DFT results

At the r2SCAN level, MoSiB4 [Immm, no. 71] (constrained to the MoAlB4 lattice) shows a density of states within about 0.2 eV of the Fermi level of 0.265 states/eV per atom, a Drude plasma energy (mean over directions) of 6.229 eV and a resistivity times mean free path, ρλ (mean over directions) of 9.925 10⁻¹⁶ Ω m².
According to rVV10, SnZrS2Te2 [P3m1, no. 156] has a lattice constant a of 3.913 Å, a lattice constant c of 12.68 Å, a density of 5.227 g/cm³, a mean distance to the nearest neighbour of 2.744 Å, a shortest distance from Sn to its first shell of neighbours of 2.682 Å and a longest distance from Sn to its first shell of neighbours of 2.975 Å.